Computed values

PBEsol predicts that Cr2Nb2CN [P2_1/m] has a unit-cell parameter a of 6.083 Å, a unit-cell parameter b of 3.035 Å, a length of lattice vector c of 7.220 Å, a mass per unit volume of 7.869 g/cm^3, an average nearest-neighbor distance of 2.041 Å and a conventional unit-cell parameter β of 90.04 deg.